Formula & Space group & Method & Result \\
\hline
Bi$_2$YLi$_3$S$_6$ & C2/m, #12 & r2SCAN meta-GGA & electron mass 2° off the a-axis 0.34 m0; effective mass of electrons along the crystallographic b axis 0.37 m0; electron effective mass along a direction 2° from the reciprocal axis c* 4.7 m0 \\
LuAgSe2 & P212121 & r2SCAN meta-GGA & Bader partial charge averaged over Ag sites 0.34 e; Bader partial charge averaged over Lu sites 1.93 e; Bader partial charge averaged over Se sites -1.14 e \\
AuBi$_3$O$_6$ & P2/m, #10 & r2SCAN meta-GGA & mean Bader basin volume V$_{Bader}$ of Bi 18.4 Å³; mean Bader basin volume V$_{Bader}$ of Au 19.9 Å³; mean Bader basin volume V$_{Bader}$ of O 13.3 Å³ \\
Zr6AlAs2 & P-62m & r2SCAN meta-GGA & bulk modulus K 124 GPa \\
IrAuZn2 & Cmmm & r2SCAN meta-GGA & formation energy from the elements -0.2 eV/atom \\
Al$_{17}$La$_2$ & R$\bar{3}$m, #166 & r2SCAN meta-GGA & plasma frequency ω$_p$ 5.10 eV; v$_F$,rms 6.21 ×10⁵ m/s; product of resistivity and mean free path 12.6 ×10⁻¹⁶ Ω m²; lowest plasma frequency ω$_p$ 5.02 eV; max. plasma freq. 5.27 eV; resistivity–mean free path product along the best axis 11.5 ×10⁻¹⁶ Ω m² \\
C$_{15}$H$_{10}$BrClO & P$\bar{1}$, #2 & r2SCAN+rVV10 & magnitude of the Br quadrupole coupling constant 550 MHz; maximum bromine nuclear quadrupole resonance (NQR) frequency 276 MHz; zz component of the Cl electric-field-gradient tensor in its principal axis system 34.5 ×10²¹ V/m²; EFG asymmetry parameter η at the Cl site 0.16; magnitude of the Cl quadrupole coupling constant 68.1 MHz; maximum chlorine nuclear quadrupole resonance (NQR) frequency 34.2 MHz \\
AlSeBr$_7$ & Pc, #7 & r2SCAN+rVV10 & zz component of the Al electric-field-gradient tensor in its principal axis system -0.35 ×10²¹ V/m²; EFG asymmetry parameter η at the Al site 0.89; magnitude of the Al quadrupole coupling constant 1.23 MHz; maximum aluminum nuclear quadrupole resonance (NQR) frequency 0.332 MHz; zz component of the Se electric-field-gradient tensor in its principal axis system -18.3 ×10²¹ V/m²; EFG asymmetry parameter η at the Se site 0.24 \\
monoclinic YMnCrO5 & P2_1/c, #14 & r2SCAN+U & effective density of states at the valence band edge at room temperature 1.8e+20 cm⁻³; ΔE to next VB (same spin) 0.00 eV; depth of the opposite-spin valence-band top below the VBM 1.35 eV \\
ReCs$_2$O$_2$Cl$_4$ & I4/mmm, #139 & r2SCAN+rVV10 & net magnetization 0.0 Bohr magnetons per atom \\
KCuZrS3 & Cmcm & r2SCAN meta-GGA & K 3p electron count per atom (filled states) 6.0; VBM-referenced center of mass of the occupied K 3p partial DOS -14.02 eV; Cu 3d electron count per atom (filled states) 9.6; VBM-referenced center of mass of the occupied Cu 3d partial DOS -2.43 eV; Zr 4d electron count per atom (filled states) 2.7; S 3p electron count per atom (filled states) 4.9 \\
(NH$_3$OH)C$_3$H$_2$O$_2$N$_9$ & P1, #1 & r2SCAN+rVV10 & electron mass 3° off the a-axis 5.3 m0; m$_e$* at 17° from b 10 m0; electron effective mass along a direction 16° from the reciprocal axis c* 20 m0 \\